Calculated properties

Calculations on TaW7 in Im-3m with DFT (r2SCAN) yield an unscreened free-carrier plasma energy ħω_p of 6.96 eV, a localised surface plasmon Q factor (−ε_1/ε_2) for 633 nm light of 0.01, an α_s (opaque sample) of 38 %, a fraction of daylight transmitted by a 10-nm-thick film of 19 % and an average interband ε₂ between 800 and 2500 nm of 27.